{"compound": "Ba3FeSn2O9", "space_group": "P-3m1", "system": "+0.8% uniaxial strain along [11-20]", "method": "optPBE-vdW", "density of states N(E) averaged over approximately E_F ± 0.4 eV [states/eV per atom]": 0.149, "degree of spin polarisation around E_F [%]": 32.38, "largest single-site spin moment (m_max) [μB]": 3.199, "elastic strain energy [meV per atom]": 0.408, "uniaxial stress σ (positive in tension) [GPa]": 1.368}
{"compound": "orthorhombic Ru-Pd-Al-Sn compound Ru3Pd3Al5Sn", "space_group": "No. 35", "method": "r2SCAN meta-GGA", "longest Al–neighbour distance in the first coordination sphere [Å]": 3.214}
{"compound": "tetragonal Mn-Pb compound MnPb2", "space_group": "No. 140", "method": "DFT (PBEsol)", "remark": "not the ground state", "volume [Å³/atom]": 22.4}
{"compound": "trigonal C4Pb7Si", "space_group": "No. 156", "system": "at 2 GPa", "method": "rVV10", "calculated band gap [eV]": 0.00}
{"compound": "Li3SbO4", "space_group": "C2/m", "method": "QSGW", "calculated lowest direct band-gap energy E_dir [eV]": 6.234}
{"compound": "rhombohedral titanium zinc nitride (Ti2ZnN)", "space_group": "No. 166", "method": "DFT (PBEsol)", "calculated band gap [eV]": 0.00}
{"compound": "orthorhombic Y-Lu-Au compound YLuAu6", "space_group": "No. 25", "system": "+0.75% uniaxial strain along [001]", "method": "r2SCAN meta-GGA", "longest Y–neighbour distance in the first coordination sphere [Å]": 3.063, "average transverse strain [%]": -0.299}
{"compound": "hexagonal zirconium nickel gallium nitride (Zr4NiGaN2)", "space_group": "No. 187", "system": "+0.75% biaxial strain in the (0001) plane", "method": "r2SCAN meta-GGA", "density of states N(E) averaged over approximately E_F ± 0.2 eV [states/eV per atom]": 0.679, "elastic strain energy [meV per atom]": 1.044, "mean biaxial stress (tension positive) [GPa]": 1.680}
{"compound": "triclinic C20H17N3O3", "space_group": "No. 1", "system": "at 0.5 GPa", "method": "DD-PBE0", "calculated band gap [eV]": 5.33}
{"compound": "rhombohedral Sr-Pd-Ag compound Sr4PdAg3", "space_group": "No. 166", "method": "HSE06 hybrid DFT", "calculated band gap [eV]": 0.00}
{"compound": "trigonal Co-Ni-Ru-Al compound CoNi4Ru2Al4", "space_group": "No. 156", "method": "DFT (PBEsol)", "formation energy [eV/atom]": -0.29}
{"compound": "tetragonal lithium mercury gallium telluride (LiHg2GaTe4)", "space_group": "No. 82", "method": "TASK", "calculated band gap [eV]": 1.35}
{"compound": "HfSiO4", "space_group": "Cmmm", "system": "+2.4% biaxial strain in the (010) plane", "method": "HSE06 hybrid DFT", "CBM effective mass [m_e]": 0.48}
{"compound": "2H-Te2W", "method": "rev-vdW-DF2", "CBM effective mass [m_e]": 0.42}
{"compound": "triclinic beryllium zinc lead arsenide (BeZnPb2As4)", "space_group": "No. 1", "method": "HSE06 hybrid DFT", "calculated band gap [eV]": 0.00}
{"compound": "trigonal tin molybdenum selenide (SnMo2Se8)", "space_group": "No. 164", "method": "TPSS", "density of states N(E) averaged over approximately E_F ± 0.4 eV [states/eV per atom]": 0.538}